{"compound": "SiOₓ glass (x = 1.75, simulated as Si40O70)", "system": "reaction Si-Si + HBr → Si-Br + H-Si of one molecule with one Si-Si bond, with the molecule sitting beside a chosen 2.38 Å Si–Si bond, before reaction, whose attacked Si is bonded to 3 O and 1 Si and whose leaving Si is bonded to 3 O and 1 Si at 107°, 108° and 118° to it", "method": "r²SCAN+rVV10", "remark": "the glass is a bond-switching model", "distance from the attacked Si to the leaving Si [Å]": 2.40, "distance from the attacked Si to the molecule's Br [Å]": 3.79, "distance from the molecule's Br to the transferred H [Å]": 1.45, "distance from the leaving Si to the transferred H [Å]": 5.38}
{"compound": "amorphous In-Ga-Zn-O (In:Ga:Zn = 1:3:6)", "system": "O atom (bonded to 2 Ga and 2 Zn; 2.96 Å from the defect) at interstitial H (charge +1; as a hydroxyl; nearest metals Zn at 2.3 Å, Zn at 2.4 Å, Zn at 2.5 Å, Ga at 2.8 Å and Zn at 2.8 Å)", "method": "DFT-r2SCAN", "remark": "not checked against measurements; a learned potential made the glass; without the cell's charged background, about 0.2 eV higher per unit of positive charge; with the core hole its sign may differ", "initial-state O 1s binding-energy shift (relative to its element's mean in the defect-free film) [eV]": -0.04, "initial-state O 1s binding-energy shift (relative to the same atom without the defect) [eV]": 0.01}